At the HSE06 level, Bi6WO12 (space group R-3) shows a theoretical direct band gap of 3.67 eV.
According to r2SCAN, BaPd3Tl2 (space group P6mm) has a formation enthalpy of -0.49 eV atom⁻¹.
According to r2SCAN, antifluorite dirhodium phosphide (element: Rh) has a mean screening shift of the Rh 3d5/2 core level of 0.33 eV.
According to r2SCAN+rVV10, RbBr2Cl (space group R3m) has a net magnetic moment μ of 0.00 μ_B/atom.
At the r2SCAN+rVV10 level, Be2P2O7 (space group C2/m) shows a minimum optical phonon frequency at q = 0 of 112 cm-1 and a max. Gamma-point phonon frequency (incl. LO/TO splitting) of 1338 cm-1.
At the a learned potential, which relaxed it where DFT didn't level, Ba2Rh3Cd (space group R-3m) shows a volume after relaxation with a machine-learning potential only of 21.19 Å³/atom, a MLIP formation energy of the MLIP-relaxed structure of -0.222 eV atom⁻¹ and a MLIP hull distance at the MLIP-optimized geometry of -15 meV/atom.
According to crystal optics for second-harmonic generation (r2SCAN's bands, shifted to HSE06's gap), bismuth orthoborate (space group R3m) (wavelength: 1064) has a Δn(1064 nm) of 0.179 and a shortest wavelength generated by phase-matched frequency doubling of 284 nm.
At the r2SCAN level, Y2MgZnSn2 (space group Immm) shows a cell volume per atom of 24.3 Å³/atom.
According to r2SCAN+rVV10 with independent particles and HSE06's gap, Al4Si4C7 (space group R-3m) has a high-frequency dielectric constant ε∞ in the independent-particle approximation of 6.61, a polarization-dependent absorption edge shift of 0.46 eV, a maximum theoretical power conversion efficiency (PCE) of a solar absorber layer 500 nm thick of 2.4 % and an α(589 nm) of 0.00 per μm.
According to r2SCAN, BaHf(BO3)2 (space group R-3) has an electron effective mass m* of 1.18 mₑ.
According to r2SCAN, NaLuHg2O4 (space group C2/c) has a formation enthalpy of -1.77 eV atom⁻¹.
At the r2SCAN+rVV10, from the Fermi surface level, LaPtAl4Ge2 (space group R-3m) shows an average plasma frequency ωp of 3.45 eV.
According to r2SCAN+U, LiNiMn2O6 (space group R3) has a theoretical direct band gap of 0.47 eV.
At the HSE06 level, metavanadic acid (space group C2) shows a theoretical bandgap of 3.08 eV.
At the r2SCAN+rVV10 level, LuAl (space group Cmcm) (element: Al) shows a principal component of the electric field gradient at the aluminum nucleus of 2.08 10²¹ V/m², an EFG asymmetry parameter η at Al of 0.18, a ²⁷Al nuclear quadrupole coupling constant CQ of 7.38 MHz and a max. ν_NQR(²⁷Al) of 2.20 MHz.
At the r2SCAN with independent particles and HSE06's gap, at 589 nm level, K2NbO3(OH) (space group Cm) (gap: HSE06, wavelength: 589, thickness: 500) shows a refractive index at 589 nm (for photon energies below the direct gap) of 1.94 and a double refraction at 589 nm (if that is longer than the direct-gap wavelength) of 0.081.